Simulation summary

Tl2Ag2USe4 in C2/m, No. 12
functional: HSE
magnetization M: 0.22 μB per atom

PtCo, slab cut parallel to the (10-10) plane, about 9 Å thick, with Al for the outermost Pt
functional: r²SCAN
magnetization M: 1.06 μB per atom

Fe10Si(100) surface in C2/m, No. 12, 5.0 Å film
functional: HSE
magnetization M: 2.77 μB per atom

TiAlBr6 in R-3
functional: r2SCAN-L
magnetization M: 0.12 μB per atom

AlNi2Tm2 in Immm, No. 71
functional: r²SCAN
magnetization M: 0.69 μB per atom

CrCs4Te4(110) surface in I-42m, No. 121, 5.3 Å film
functional: GGA-PBEsol
magnetization M: 0.22 μB per atom

AlCrTaC, slab cut parallel to the (10-10) plane, about 8 Å thick (on the ordered crystal's own axes), with Ti for the outermost Al
functional: r²SCAN
magnetization M: 0.55 μB per atom

TaGdNaKO5(100) surface in P4/nmm, No. 129, 8.5 Å film
functional: GGA-PBEsol
magnetization M: 0.78 μB per atom

Al2CoTeO8(010) surface in Cmmm, No. 65, 9.5 Å film
functional: HSE12s
magnetization M: 0.08 μB per atom

Al2Cr2V3 in R-3m, No. 166
functional: GGA-PBEsol
magnetization M: 0.18 μB per atom

Sr2MnO3Cl in P4/nmm, (100) surface, 3.9 Å film
functional: HISS
magnetization M: 0.57 μB per atom

PtCo2Fe, slab cut parallel to the (100) plane, about 7 Å thick, with Cu for the outermost Fe
functional: r²SCAN
magnetization M: 1.43 μB per atom